* Cu2Cr3GeS8 (R-3m), (01-12) surface, ending in Cr2S4 over Cu: r²SCAN workfunction 5.79 eV
* (001) Y₅ScMg₄ surface (P4/mmm, No. 123), terminated by Y over Mg, Y, Mg and Y: r²SCAN workfunction 2.99 eV
* Nb2GaC MAX phase (P63/mmc), (10-10) surface, ending in 2 C over Nb2Ga: r²SCAN workfunction 5.02 eV
* (101̄1) MnNi₄Ga₃ surface (R3̄m, No. 166), terminated by a half layer of Ni over Mn: r²SCAN workfunction 4.03 eV
* (100) Sr₂Au₃Ga₄Si surface (P4̄m2, No. 115), terminated by SrAuGa₂Si over SrAu₂Ga₂: r²SCAN workfunction 3.74 eV
* (100) Mn₂Ni₄GaAl surface (P4/mmm, No. 123), terminated by MnNi₂Al over MnNi₂Ga: r²SCAN workfunction 4.62 eV
* MnPt4Zn3 (I4/mmm), (101) surface, ending in half a plane of Zn over Pt, Zn, Pt and Mn: r²SCAN workfunction 4.71 eV
* (101) HfVGe surface (I4/mmm, No. 139), terminated by Ge over V: r²SCAN workfunction 4.87 eV
* (100) NiIr₃O₆ surface (P2/m, No. 10), terminated by O over 2 Ir: r²SCAN workfunction 4.21 eV
* (001) Ti₂CoPd surface (P4/mmm, No. 123), terminated by Pd over Ti: r²SCAN workfunction 4.43 eV
* (001) Na₂Ti₂Sb₂O surface (I4/mmm, No. 139), terminated by Na over Sb: r²SCAN workfunction 2.57 eV
* (111̄) NiPtSi₂ surface (P2₁/m, No. 11), terminated by Ni over Si: r²SCAN workfunction 4.90 eV
* (101̄0) Hf₂Co₁₂P₇ surface (P6̄, No. 174), terminated by Co over P, Co and Co: r²SCAN workfunction 4.75 eV
* Cr7Al45 (C2/m), (100) surface, ending in 2 Al over 2 Al and 2 Al: r²SCAN workfunction 4.18 eV
* (112̄1) Hf₃Cu₄Si₂ surface (P6̄2m, No. 189), terminated by 2 Si over 2 Hf: r²SCAN workfunction 4.41 eV
* (110) Gd₂Re₃B₆ surface (C2/c, No. 15), terminated by GdB over ReB: r²SCAN workfunction 3.83 eV
* (010) perovskite LaPdO₃ surface, terminated by a half layer of O over LaO: r²SCAN workfunction 5.33 eV
* (011) Mn₂FeAl surface (Imm2, No. 44), terminated by Al over Fe: r²SCAN workfunction 4.28 eV
* Ag3Sb (Pmmn), (100) surface, ending in Ag3Sb over Ag3Sb: r²SCAN workfunction 4.35 eV
* (110) La₂Ni₅C₃ surface (P4/mbm, No. 127), terminated by 2 Ni over La: r²SCAN workfunction 3.87 eV
* (001) YRhGe₂ surface (Immm, No. 71), terminated by 2 Ge over 2 Rh: r²SCAN workfunction 4.71 eV
* (100) Cr₃Ge surface (Pm3̄n, No. 223), terminated by a half layer of Cr over Cr₂Ge: r²SCAN workfunction 3.99 eV
* (100) PrPtAl surface (Pnma, No. 62), terminated by Pr over Al: r²SCAN workfunction 2.55 eV
* (0001) Mo₃Te₂Se₂S₂ surface (P3m1, No. 156), terminated by Te over Mo, Te and S: r²SCAN+rVV10 workfunction 4.60 eV
* (100) Ca₂Fe₂Ge₂C surface (C2/m, No. 12), terminated by a half layer of C over Ca: r²SCAN workfunction 2.87 eV
* (112) PrAlGe surface (I4₁md, No. 109), terminated by Al over Pr: r²SCAN workfunction 3.91 eV
* rock-salt SnAs (Fm-3m), (110) surface, ending in SnAs over SnAs: r²SCAN workfunction 4.61 eV
* (101) Zn₂SnGeP₄ surface (I4̄, No. 82), terminated by Zn over P: r²SCAN workfunction 5.05 eV
* (100) SmCrB₄ surface (Pbam, No. 55), terminated by B over B and SmCrB: r²SCAN workfunction 4.22 eV
* (001) AgCuZnGeTe₄ surface (I4̄, No. 82), terminated by a half layer of Te over AgCu: r²SCAN+rVV10 workfunction 5.08 eV
* (101̄1) Zr₅AlPb₃ surface (P6₃/mcm, No. 193), terminated by a half layer of Pb over Zr: r²SCAN workfunction 3.78 eV
* (112̄0) CaAgP surface (P6̄2m, No. 189), terminated by a half layer of Ag over 2 Ag: r²SCAN workfunction 4.57 eV